4H-SiC (P63mc), B on C's site next to Ge on Si's site, 4H polytype, charge +1, spin 1, on the hexagonal site of Si and the quasi-cubic site of C, about C1 symmetry, nucleus: C with 4 Si at 1.88 to 1.90 Å, 3.04 Å from the atom with the most spin by PBEsol on HSE06 geometries (remark: the ground state is unsure) => isotropic ¹³C hyperfine coupling constant 3.69 MHz, anisotropic ¹³C HFC A_aniso (A∥ = A_iso + 2A_aniso) 2.92 MHz, Voronoi spin population of the atom 0.070 electrons
aluminum nitride (AlN), C-for-N substitution neighboring a Ca-for-Al substitution, charge -1, spin 1/2, about C3v symmetry, nucleus: C with 3 Al at 1.92 Å and 1 Ca at 2.25 Å, part of the defect and with the most spin by r2SCAN on HSE06 geometries (remark: in a test radical the isotropic part was over 25% off the all-electron value) => isotropic ¹³C hyperfine coupling constant 92.2 MHz, anisotropic ¹³C HFC A_aniso (A∥ = A_iso + 2A_aniso) 64.1 MHz
alpha-Al2O3 (R-3c), C on O's site next to Ca on Al's site, charge 0, spin 1/2, about C1 symmetry, nucleus: C with 1 O at 1.51 Å, 3 Al at 1.91 to 2.14 Å and 1 Ca at 2.31 Å, part of the defect and with the most spin by DFT-HSE06 (remark: this charge is never the stable one) => isotropic ¹³C hyperfine coupling constant 55.4 MHz, anisotropic ¹³C HFC A_aniso (A∥ = A_iso + 2A_aniso) 67.7 MHz, Voronoi spin population of the atom 0.635 electrons, site-projected net spin of s character (PAW sphere) 0.020 electrons, p-orbital spin population in the atom's PAW sphere 0.361 electrons
diamond (carbon), substitutional Au impurity, charge 0, spin 3/2, about Td symmetry, nucleus: C with 4 C at 1.54 to 1.56 Å, 2.96 Å from the atom with the most spin, mean of 12 alike by DFT-HSE06 => isotropic ¹³C hyperfine coupling constant 4.15 MHz, anisotropic ¹³C HFC A_aniso (A∥ = A_iso + 2A_aniso) -0.41 MHz, Voronoi spin population of the atom 0.017 electrons, site-projected net spin of s character (PAW sphere) 0.002 electrons, p-orbital spin population in the atom's PAW sphere 0.010 electrons